Computed values

PW6B95-D3(BJ) on a saddle from the learned potential OrbMol-v2 run on formation of Zn(SiCl2CH3)(CH3) from Zn(CH3)2 and SiCl2 via gas-phase insertion (remark: not checked against measurements; DFT didn't confirm this saddle) finished: saddle-point electronic energy on the singlet PES relative to the reactant asymptote = -25.5 kJ/mol
r2SCAN molecular dynamics run on carborundum (F-43m), C primary knock-on atom (PKA), bonded to 4 Si, 184-atom cell at 0 K, kicked about 3° off [-1-1-1], 3° from pointing at a bonded neighbour, on a line that passes 0.1 Å from the Si atom 1.9 Å ahead, one trajectory after a recoil of 46.9 eV finished: number of carbon vacancies remaining = 0.00, number of silicon vacancies remaining = 1, number of surviving interstitials, off-site atoms and antisites = 1, number of atoms relocated to another lattice site of their own species = 0.00, final PKA distance d_final from its starting site = 0.1 angstrom